When Y₂Se₂Te (I-4m2, #119) is calculated with PBE (remark: without LO-TO splitting), the highest-frequency Γ mode without LO–TO splitting is 218 cm-1.
We ran PBE on AlNaSi₂O₆ jadeite ((001)-plane biaxial strain: -0.75%) and found that its electron effective mass is 0.43 m_0.
We ran PBE on Mg₂AsCl (R3m, #160) (+0.75% uniaxial deformation along [0001]) and found that its cell parameter a is 4.380 Å, its lattice constant c is 19.88 Å, its mass density is 2.399 g cm⁻³, its mean nearest-neighbour distance is 2.550 Å, its shortest As nearest-neighbour distance is 2.477 Å and its maximum first-shell bond length around arsenic is 2.544 Å.
When a sheet of SnSSe (uniaxial Δa/a_0 = +2.4%, with a the shortest lattice vector) is calculated with r2SCAN (remark: doubtful), the ionization potential is 6.71 eV.
We ran r2SCAN on Nb₂Ti₃ZrN₆ (P4/mmm, #123) (+3% uniaxial deformation along [100]) and found that its density of states N(E) averaged over approximately E_F ± 0.4 eV is 0.445 states/eV per atom, its energy relative to the unstrained structure is 11.17 meV/atom and its uniaxial tensile stress (negative in compression) is 11.37 GPa.
We ran rVV10 on WMo3Se4Te4 (P3m1) and found that its calculated min. direct gap is 0.899 eV.
When NbRbF₃ (Pm-3m, #221) (at 12 GPa) is calculated with PBE, the calculated band gap is 0.00 eV.
We ran revPBE on ZnCdMg₂Se₄ (Pm, #6) (+2% axial strain along [100] at fixed cross-section) and found that its calculated band gap is 1.51 eV.
We ran BLYP on MoTaN₂ (P-3m1, #164) (under biaxial strain of +1.6% in the (10-10) plane, other dimensions fixed) and found that its density of states N(E) averaged over approximately E_F ± 0.2 eV is 0.457 states/eV per atom, its average electron speed at the Fermi level is 5.427 10⁵ m/s, its energy relative to the unstrained structure is 12.54 meV/atom and its mean biaxial stress (tension positive) is 11.19 GPa.
When B₄N₃P (Cm, #8) is calculated with PBE, the average volume per atom is 7.4 Å³/atom.
We ran PBE on hexagonal close-packed Y (at 2 GPa) and found that its basal-plane ρλ is 14.06 10⁻¹⁶ Ω m² and its ρλ along the c-axis is 6.174 10⁻¹⁶ Ω m².
When GaInNAs (P3m1, #156) is calculated with LDA, the heat of formation is -0.19 eV per atom.
When HgTe (P3221) (-2.25% uniaxial strain along [1-100]) is calculated with LDA, the energy relative to the unstrained structure is 1.792 meV/atom and the uniaxial tensile stress (negative in compression) is -0.876 GPa.
We ran PET-OMat-S (machine-learned potential) on MgHfAs2 (I-42d) and found that its compression modulus is 54 GPa.
We ran LDA on SnO (Pmn2₁, #31) and found that its electron effective mass is 0.30 m_0.
We ran PBE on InSc₂YN₄ (I-4m2, #119) (-3% axial strain along [001] at fixed cross-section) and found that its calculated band gap is 0.64 eV.
We ran PBE on cubic NbKO₃ and found that its cell parameter a is 4.026 Å, its mass density is 4.582 g cm⁻³ and its mean nearest-neighbour distance is 2.180 Å. As measured, it has a = 4.007 Å (perovskite, single lattice constant given, cubic cell implied) and a density of 4.634 g/cm³ (cubic perovskite, calculated from crystal structure).
We ran revPBE+D3(BJ) on Ga₂In₂S₃Se (P3m1, #156) (remark: doubtful: it includes the strain energy of another functional's geometry) and found that its heat of formation is -0.62 eV per atom.
When WZrGe₄ (P2, #3) (under biaxial strain of +1.5% in the (001) plane, other dimensions fixed) is calculated with r²SCAN+SOC, the density of states N(E) averaged over approximately E_F ± 0.4 eV is 0.345 states/eV per atom.
When Ga₂Cs₂Br₃Cl₃ (Fmm2, #42) is calculated with LDA, the electron effective mass is 0.25 m_0.
When Ge₂N₂O (Cmc2₁, #36) (under biaxial strain of -3% in the (010) plane, other dimensions fixed) is calculated with PET-OMat-S (machine-learned potential), the energy relative to the unstrained structure is 17.56 meV/atom and the mean biaxial stress (tension positive) is -6.907 GPa.
We ran WC on CoAg (R-3m) and found that its density of states N(E) averaged over approximately E_F ± 0.2 eV is 1.064 states/eV per atom, its average electron speed at the Fermi level is 3.384 10⁵ m/s, its spin polarization ratio near the Fermi energy is -71.84 % and its maximum site-projected spin moment is 1.861 Bohr magnetons.
We ran PBEsol on ZnCdSeTe (P3m1, #156) and found that its average volume per atom is 27.9 Å³/atom.
When SrPbTi2O6 (I-42m) is calculated with SevenNet-0 (machine-learned potential), the average volume per atom is 12.4 Å³/atom.